First-principles data

NbO2 in C2/m, (100) surface, 12.2 Å film / DFT-PBEsol / work function φ 2.86 eV
hexagonal TaSiC₂ (101̄0) in #186, 13.9 Å film / DFT-PBE / work function φ 4.03 eV
rutile ruthenium dioxide (001), 6.2 Å film / DFT-PBEsol / work function φ 4.47 eV [measured: RuO2 (P42/mnm): work function 5.1 eV]
H2FeO2 in P-3m1, sheet, 2 layers / rev-vdW-DF2 / work function φ 2.10 eV
trigonal HfZrTiN₃ (112̄0) in #156, 6.3 Å film / DFT-r2SCAN / work function φ 3.13 eV
monoclinic SnMoS₄ in #8, free-standing 2D crystal, 1 layer / DFT (LDA) / work function φ 6.06 eV
gold (111), 7.1 Å film / DFT-PBE / work function φ 5.18 eV [measured: work function 5.3 eV (single crystal, (111) face)]
C40 vanadium disilicide (0001), 8.5 Å film / DFT-PBE / work function φ 4.12 eV [measured: VSi2 (P6222): work function 3.2 eV (298 K)]
TaMo₃N₄, (101̄0)-oriented slab, about 7 Å thick / DFT-PBE / work function φ 4.59 eV
B2 AuMg (110), 18.4 Å film / DFT-PBEsol / work function φ 4.14 eV
TiH2, (101) film, about 8 Å thick, with O for the outermost H / DFT (LDA) / work function φ 5.34 eV
B1 hafnium nitride (001), 13.5 Å film / DFT-r2SCAN / work function φ 2.11 eV [measured: HfN (Fm-3m): work function 3.7 eV]
Li2AgCd in F-43m, (110) surface, 4.6 Å film / DFT-PBEsol / work function φ 3.55 eV
Nb2AsP in Imm2, (010) surface, 5.1 Å film / DFT-PBEsol / work function φ 4.46 eV
tetragonal CoCuAl₂ (110) in #123, 10.1 Å film / DFT (LDA) (remark: doubtful) / work function φ 4.98 eV
fluorite-type Al₂Cu (110), 8.1 Å film / DFT (LDA) / work function φ 4.69 eV